First-principles data

According to PBE0-D3(BJ) on r2SCAN+rVV10 geometries, the reaction Ge-S + H2 → Ge-H + H-S of one molecule with one Ge-S bond in amorphous GeS2 (at one 2.22 Å bond picked as typical, with the attacked Ge bonded to 4 S, and the leaving S to 2 Ge at an angle of 106° to the bond) (remark: barely checked against measurements; a learned potential made the glass; probably about 0.2 eV too low, to judge by coupled cluster on molecules) has a ΔE‡ (relative to the separated gas molecule and glass) of 2.04 eV and a barrier height from the molecule's lowest-energy configuration adjacent to the bond of 2.17 eV.

At the HSE06-D3(BJ)//r2SCAN+rVV10 level, the reaction O-InMe2* + O3 → O-InMe(OOOMe)* (oxidant's insertion; following O-H* + InMe3 → O-InMe2* + CH4; the grafted In is bonded to one O and one OH of the surface) on hydroxylated bixbyite In2O3(111), OH_br density = 3.4 nm⁻² (br = bridging) (periodic surface cell, 1.78 nm²) (remark: not checked against measurements; a barrierless path may exist; one determinant describes ozone poorly; the saddle may be that of another motion) shows an ETS relative to separated reactants of -0.54 eV and a reverse activation barrier with an intermediate as starting state of 2.48 eV.

According to PBE0-D3(BJ) on r2SCAN+rVV10 geometries, the reaction Si-O + H2 → Si-H + H-O of one molecule with one Si-O bond in standard-density a-SiO2 network prepared by the bond-switch technique (scission of a representative 1.6 Å bond, with 4 O around the attacked silicon and 2 Si subtending 147° at the leaving oxygen) (remark: barely checked against measurements; the glass is a bond-switching model; probably about 0.2 eV too low, to judge by coupled cluster on molecules) has a ΔE‡ (relative to the separated gas molecule and glass) of 2.81 eV and a barrier height from the molecule's lowest-energy configuration adjacent to the bond of 2.95 eV.

At the r2SCAN+rVV10 level, the reaction Si-O + H2S → Si-SH + H-O of one molecule with one Si-O bond in bridged organosilica glass (SiCOH) with 25% CH2 and 75% O bridges (simulated as Si32C16O48H32) (scission of a representative 1.62 Å bond, with 4 O around the attacked silicon and 2 Si subtending 136° at the leaving oxygen) (remark: barely checked against measurements; the glass is a bond-switching model; probably about 0.2 eV too low, to judge by coupled cluster on molecules; leaves out any barrier to the bond's final parting) shows a ΔE‡ (relative to the separated gas molecule and glass) of 2.26 eV and a barrier height from the molecule's lowest-energy configuration adjacent to the bond of 1.89 eV.

According to RPBE//r2SCAN+rVV10, the etch step (*Si)2(*SiCl)SiCl + Cl(g) → (*Si)(*SiCl)SiCl2 + *Si• (Cl• breaking the Si-Si back bond; biaxially strained by -2%) on Si(100)-(2×1):Cl with one Cl on each dimer atom (1.14 nm^2 surface supercell) (remark: r2SCAN+rVV10 missed its lab check on barriers; a barrierless path may exist; a lower path may exist; semilocal DFT tends to lower or remove radicals' barriers; the saddle may be that of another motion; without the halogen atom's spin-orbit coupling) has a transition state energy with respect to the separated reactants of 0.32 eV.

At the r2SCAN on r2SCAN+rVV10 geometries level, the reaction Si-O + H2 → Si-H + H-O of one molecule with one Si-O bond in amorphous Si44O66 cell representing SiOₓ at x = 1.5 (at one 1.65 Å bond picked for a low product, with the attacked Si bonded to 2 O and 2 Si, and the leaving O to 2 Si at an angle of 153° to the bond) (remark: barely checked against measurements; the glass is a bond-switching model; probably about 0.2 eV too low, to judge by coupled cluster on molecules) shows a ΔE‡ (relative to the separated gas molecule and glass) of 2.13 eV and a barrier height from the molecule's lowest-energy configuration adjacent to the bond of 2.00 eV.

At the PBE0-D3(BJ) on r2SCAN+rVV10 geometries level, the reaction W-O + HF → W-F + H-O of one molecule with one W-O bond in WO3 in the amorphous state (at a typical 1.69 Å W–O bond, attacked W bonded to 6 O, leaving O bonded to 1 W) (remark: barely checked against measurements; a learned potential made the glass; its cells are open ones, with large voids; probably about 0.2 eV too low, to judge by coupled cluster on molecules; the search is unsure in glasses with a metal; the attacked bond doesn't fully break) shows a ΔE‡ (relative to the separated gas molecule and glass) of 0.82 eV and a barrier height from the molecule's lowest-energy configuration adjacent to the bond of 1.19 eV.

At the PBE0-D3(BJ) on r2SCAN+rVV10 geometries level, the reaction Si-O + CH3OH → Si-OCH3 + H-O of one molecule with one Si-O bond in amorphous SiO2 containing one OH for every six silicon atoms (simulated as Si36O75H6) (mean from a sample of 3 typical bonds) (remark: barely checked against measurements; the glass is a bond-switching model; probably about 0.2 eV too low, to judge by coupled cluster on molecules; at some sites it includes a lasting rearrangement of the glass; at some sites a higher saddle may lie on the way) shows a ΔE‡ (relative to the separated gas molecule and glass) of 1.65 eV.

According to rev-vdW-DF2 on r2SCAN+rVV10 geometries, the reaction Si-N + HBr → Si-Br + H-N of one molecule with one Si-N bond in hydrogenated silicon-rich silicon nitride (SRN, a-SiN:H, H atomic fraction 13%) represented by Si52N56H16 (lowest value found among bonds of this type) (remark: barely checked against measurements; the glass is a bond-switching model; probably about 0.2 eV too low, to judge by coupled cluster on molecules; the molecule may have easier ways to react; the attacked bond doesn't fully break) has a ΔE‡ (relative to the separated gas molecule and glass) of -0.28 eV.

At the r2SCAN on r2SCAN+rVV10 geometries level, the reaction Te-O + H2O → Te-OH + H-O of one molecule with one Te-O bond in TeO2 in the amorphous state (mean from a sample of 3 typical bonds) (remark: barely checked against measurements; a learned potential made the glass; probably about 0.2 eV too low, to judge by coupled cluster on molecules; many such bonds gave no path; at some sites the attacked bond doesn't fully break) shows a ΔE‡ (relative to the separated gas molecule and glass) of 1.30 eV and a barrier height from the molecule's lowest-energy configuration adjacent to the bond of 1.27 eV.

According to r2SCAN on r2SCAN+rVV10 geometries, the reaction Si-O + NH3 → Si-NH2 + H-O of one molecule with one Si-O bond in TiSi2O6 in the amorphous state (scission of a representative 1.63 Å bond, with 4 O around the attacked silicon and 2 Si subtending 126° at the leaving oxygen) (remark: barely checked against measurements; a learned potential made the glass; other bonds change too; probably about 0.2 eV too low, to judge by coupled cluster on molecules; the search is unsure in glasses with a metal; counted from a lower form of the glass) has a ΔE‡ (relative to the separated gas molecule and glass) of 1.96 eV.

At the r2SCAN+rVV10 level, the reaction Zr-O + NH3 → Zr-NH2 + H-O of one molecule with one Zr-O bond in ZrSiO4 in the amorphous state (lowest value found among bonds of this type) (remark: barely checked against measurements; a learned potential made the glass; probably about 0.2 eV too low, to judge by coupled cluster on molecules; the search is unsure in glasses with a metal; the attacked bond doesn't fully break) shows a ΔE‡ (relative to the separated gas molecule and glass) of 0.02 eV.